Simulation summary

[DFT-PBEsol] HgZn3Te4 (Pmm2): m_e* = 0.05 m_0
[DFT-HSE06] ordered Mg0.5Zn0.25Cd0.25Te (I-4, #82): m_e* = 0.15 m_0